Crystal & Case & Functional & Remark & Result \\
\hline
a-HfO2 slab with 6.7 surface OH per nm² & reaction [C4H9S]* + ZrCl4 → Cl* + [C4H9S]ZrCl3 at a full inhibitor layer of butanethiol (bound by BuSH + OH* → C4H9S* + H2O; 3.3 per nm²), 1.19 nm² surface unit cell & ωB97M-V//r²SCAN+rVV10 & not checked against measurements; one patch of a glass that a learned potential made & ΔE, separated reactants → separated products 0.39 eV \\
clean ruthenium (0001) surface & reaction Rh(acac)3 → C15H20O6Rh* + H* (by C-H scission; Rh(acac)3 = tris(acetylacetonato)rhodium), 1.57 nm² slab cell, gas phase at 10 Pa & transition-state theory on rev-vdW-DF2//r²SCAN+rVV10 & this method missed its lab check on sticking probabilities; assumes that the H is carried off; crowded by its periodic images; the adsorbed molecule has a nearly broken bond; with estimated vibrations & log10 of the net rate per site in s⁻¹ at 150 °C, for this reaction in the absence of competing ones 3.1; log10 of the net rate per site in s⁻¹ at 250 °C, for this reaction in the absence of competing ones 4.0; log10 of the net rate per site in s⁻¹ at 350 °C, for this reaction in the absence of competing ones 4.0; log10 of the net rate per site in s⁻¹ at 450 °C, for this reaction in the absence of competing ones 4.0 \\
bare W(110) & reaction Mo(CO)6 → Mo(CO)5* + CO* at a full inhibitor layer of aniline (bound by aniline → C6H6N* + ½ H2; 2.7 per nm²), less one molecule per cell,, 1.48 nm² cell & rev-vdW-DF2//r²SCAN+rVV10 & not checked against measurements; other bonds change too & energy change of reaction from isolated reactants to adsorbed products -3.72 eV \\
bare (100) face of TiN & reaction Ru(EtCp)(NC4H4) → Ru(EtCp)* + NC4H4* (Ru(EtCp)(NC4H4) = (ethylcyclopentadienyl)(pyrrolyl)ruthenium), 1.16 nm² surface unit cell & rev-vdW-DF2//r²SCAN+rVV10 & r2SCAN+rVV10 missed its lab check on barriers; a higher saddle may lie on the way; a lower, reacted state exists; an approximate top, which may be no true saddle & E_a from the adsorbed state 1.14 eV \\
a-SiO2 slab with 4.1 surface OH per nm² & reaction O-H* + Mn(iPr-amd)2 → O-Mn(iPr-amd)* + HiPr-amd (Mn(iPr-amd)2 = bis(N,N'-diisopropylacetamidinato)manganese) at a full inhibitor layer of (dimethylamino)trimethylsilane (bound by SiMe3(NMe2) + H* → SiC3H9* + C2H7N; 2.8 per nm²), 1.45 nm² surface unit cell & ωB97M-V//r²SCAN+rVV10 & not checked against measurements; a higher saddle may lie on the way; one patch of a glass that a learned potential made; the slab has a lower form & E_TS relative to the separated reactants 1.72 eV; E_a from the adsorbed state 2.79 eV \\
clean copper (111) surface & reaction HfCl4 → HfCl3* + Cl* at a full inhibitor layer of 1-hexene (bound by BuCHCH2 → C6H11* + ½ H2; 2.7 per nm²), less one molecule per cell,, 1.48 nm² surface unit cell & r²SCAN+rVV10 & the inhibitors move aside, over an unknown barrier & Bader charge on the reacting Hf atom in the transition state 2.17 e; Bader charge on the reacting Cl atom in the transition state -0.60 e \\